Calculated properties

Task: estimate the LDA result for Y3Ru2Au (P4/mmm) (+3% uniaxial strain along [100]) (remark: doubtful).
Answer: energy relative to the unstrained cell 7.290 meV/atom